At the BLYP level, Nb shows a total magnetic moment per atom of 0.00 Bohr magnetons per atom.
At the PBEsol level, Co2B (I4/mcm) shows a total magnetic moment per atom of 0.61 Bohr magnetons per atom. As measured, it has a saturation moment per atom of 0.507 μB (printed per 3d atom).
At the r2SCAN level, TiOBr (Pmmn) (remark: in its own antiferromagnetic order) shows a total magnetic moment per atom of 0.00 Bohr magnetons per atom.
According to revPBE, rock-salt CoO (remark: in its own antiferromagnetic order) has a total magnetic moment per atom of 0.00 Bohr magnetons per atom.